DFT results

RhIn2 [Fm-3m], (111) surface, 7.2 Å film
functional: hybrid DFT (HSE06)
computed band gap Eg: 0.0 eV

YSc3Zn8 intermetallic [P3m1, #156]
functional: r²SCAN+rVV10
density of states within about 0.4 eV of the Fermi energy: 0.715 states/eV per atom

TiFe3Al2 intermetallic [P4/mmm, #123], neutral V_Al, 24-atom cell
functional: DFT-PBEsol
density of states within about 0.4 eV of the Fermi energy: 0.946 states/eV per atom
spin polarisation near the Fermi level: -38.71 %
net spin magnetization integrated over the cell: 8.917 μ_B
maximum site-projected spin moment: 1.752 μ_B

WMoPt2 [P4/mmm], neutral Mo vacancy, 32-atom cell
functional: DFT-PBEsol
remark: doubtful: the average over energy may be far from the value at the Fermi level itself, and can even change the other way
density of states within about 0.4 eV of the Fermi energy: 0.767 states/eV per atom

RhCuAl2 intermetallic [Fm-3m, #225], neutral V_Al, 32-atom cell, from the pure elements
functional: DFT-PBEsol
remark: doubtful
ΔEf: 1.9 eV

BaAuAl6 intermetallic [P4/mmm, #123], Ga_Al (5-fold site), 1 in 24
functional: DFT-PBEsol
ΔE_sub: -0.5 eV

Ca3Mg2Al7 [C2/m], (100) surface, 9.2 Å film
functional: DFT (r2SCAN)
vacuum work function: 3.4 eV

Mg2HgTeSSe [Pm, #6]
functional: MACE-MPA-0 (machine-learned potential)
alloy formation enthalpy from the P3m1 parent compounds HgMg2S2Se and HgMg2Te2Se: 13.38 meV atom⁻¹

Yb2Pd2In [P4/mbm]
functional: DFT (LDA)
remark: doubtful: the average over energy may be far from the value at the Fermi level itself, and can even change the other way
density of states within about 0.4 eV of the Fermi energy: 4.535 states/eV per atom

Cu3Ca3AsPSb [P-62c, #190]
functional: DFT (r2SCAN)
heat of formation: -0.8 eV atom⁻¹

Pt3AuZn2 intermetallic [P4/mmm, #123]
functional: DFT-PBEsol
atomic volume: 15 A^3/atom

thallium chromium sulfide (TlCr5S8) [C2/m, #12], neutral V_Cr (site 2 of 3), 28-atom cell
functional: HSEsol
remark: not the ground state; doubtful
computed widest gap in the density of states around EF: 0.755 eV
computed HOMO-LUMO energy gap ΔEHL: 0.090 eV

CoCuAgAl2 [Cmcm]
functional: OFR2
total magnetic moment per atom: 0.3 Bohr magnetons per atom

SnSiCo6Ge4 [P6/mmm, #191]
functional: r²SCAN+rVV10
remark: doubtful
density of states within about 0.4 eV of the Fermi energy: 0.433 states/eV per atom

ZrVSe4 [P21], neutral V vacancy, 24-atom cell
functional: DFT-PBEsol
average outward displacement of the defect's nearest neighbors: 0.102 Å
maximum host-atom displacement Δr_max: 0.382 Å

Zn3Sb2 [P-1]
functional: DFT-PBEsol
density of states within about 0.4 eV of the Fermi energy: 0.090 states/eV per atom

VS [P-6m2], neutral H interstitial, 36-atom cell
functional: rVV10
density of states within about 0.4 eV of the Fermi energy: 0.714 states/eV per atom

AgCu3 intermetallic [R-3m, #166]
functional: DFT-PBEsol
second-order elastic constant C33: 237.9 GPa
second-order elastic constant C44: 39.87 GPa
Hill-averaged Poisson ratio: 0.361
longitudinal wave speed cL in a polycrystal: 4.665 km/s
speed of sound (shear waves, polycrystal): 2.174 km/s
Debye temperature from elastic wave velocities: 311.2 K

cesium calcium iodide [R-3c, #167], neutral I_i, 30-atom cell
functional: r²SCAN+rVV10
remark: doubtful: the cell, or its vacuum, may be too small for this result
maximum site-projected spin moment: 0.404 μ_B

ZrMn6AlSn5 intermetallic [P-6m2, #187]
functional: DFT-PBEsol
G_Hill: 88.96 GPa
polycrystalline Young's modulus (Hill): 219.0 GPa
second-order elastic constant C11: 271.3 GPa
second-order elastic constant C12: 81.43 GPa
second-order elastic constant C13: 57.44 GPa
second-order elastic constant C33: 284.9 GPa

Ru3Pd4 intermetallic [C2/m, #12]
functional: PET-MAD-S 1.6 (machine-learned potential)
heat of formation: 0.1 eV atom⁻¹

4H-silver [P63/mmc, #194], (10-11) slab, 4.2 Å film
functional: DFT (r2SCAN)
γ_surf: 1.0 J/m2
measured: Ag (phase not stated): mean surface energy = 1.12 J/m² (at melting point)

Ti6BP2 [P-62m, #189], (10-10) slab, 16.9 Å film
functional: BLYP
density of states within about 0.2 eV of the Fermi energy: 0.824 states/eV per atom

gallium aluminum selenide (GaAl4Se7) [Pmn21, #31], neutral V_Al (site 1 of 2), 24-atom cell
functional: hybrid DFT (HSE06)
remark: doubtful: the average over energy may be far from the value at the Fermi level itself, and can even change the other way
density of states within about 0.4 eV of the Fermi energy: 0.144 states/eV per atom

La3PdZn intermetallic, (110)-oriented film, about 10 Å thick (on the ordered crystal's own axes), with Ce for the outermost La
functional: DFT-PBEsol
average nearest-neighbor distance: 2.806 Å
vertical height h between the lowest and highest atoms: 7.910 Å
separation between a replacement atom and the closest atom in the rest of the thin film: 2.785 Å

ordered HgGe0.5Si0.5P2 [I-4, #82]
functional: TASK
computed widest gap in the density of states around EF: 1.381 eV
computed HOMO-LUMO energy gap ΔEHL: 1.381 eV

Pd4Au3Sn2 intermetallic [C2/m, #12], (010) slab, 6.2 Å film
functional: PET-OMat-S (machine-learned potential)
γ_surf: 0.9 J/m2

Fe3Pd13 intermetallic [Amm2, #38], Ag_Pd (site 3 of 7), 1 in 26
functional: DFT (r2SCAN)
lattice constant a: 7.699 Å
b lattice parameter: 7.651 Å
unit-cell parameter c: 7.944 Å
average bond length at the dopant site (12 nearest neighbors): 2.785 Å
volumetric strain based on volume per atom: 0.429 %

PtCuAl intermetallic [F-43m, #216], (110) slab, 8.2 Å film
functional: vdW-DF3-opt1
density of states within about 0.2 eV of the Fermi energy: 0.380 states/eV per atom

tantalum niobium nitride (Ta2NbN3) [P63/mmc, #194], neutral V_Ta, 48-atom cell
functional: DFT (r2SCAN)
density of states within about 0.4 eV of the Fermi energy: 0.296 states/eV per atom

MgHg6Te7 [Cm], neutral Te interstitial, 42-atom cell, from the pure elements
functional: DFT (r2SCAN)
ΔEf: 1.3 eV

U4Sb4BiAs3 [I-42m]
functional: PET-OMat-S (machine-learned potential)
speed of sound (shear waves, polycrystal): 1.824 km/s
Debye temperature from elastic wave velocities: 206.8 K